DFT results

* monoclinic Au$_{7}$AgIn$_{2}$Sn$_{2}$ (No. 12), Bi replacing Sn, site fraction 1/4: PET-OMat-S (machine-learned potential) substitution energy 0.36 eV
* hcp Co (No. 194), Zr on a lattice site, site fraction 1/36: r²SCAN lattice constant a 2.492 Å, lattice constant c 4.064 Å, mean distance from the doped site to its 12 nearest neighbours 2.604 Å, change in volume per atom 3.337 %
* Na2Li2CaBi2 (R-3m), La substituting for Ca, 14.3% La: r²SCAN lattice constant a 4.925 Å, lattice constant c 26.72 Å, mean distance from the doped site to its 14 nearest neighbours 3.520 Å, change in volume per atom 0.694 %
* cubic Er-Cu-In compound ErCu2In (Fm-3m), point defect Ge_In, 1/8 substitution: r²SCAN density of states within about 0.4 eV of the Fermi level 0.990 states/eV per atom, spin polarisation near the Fermi level -69.56 %, net spin moment of the cell 23.74 μB, largest spin moment on one atom 2.942 μB